First-principles data

Formula & Space group & Method & Remark & net magnetization [Bohr magnetons per atom] \\
\hline
nickel selenate (NiSeO$_4$) & Cmcm, no. 63 & r2SCAN+U & - & 0.0 \\
Ni$_{47}$RhGe$_{16}$ & I4/mmm, no. 139 & DFT-r2SCAN & the magnetic order is undecided & 0.0 \\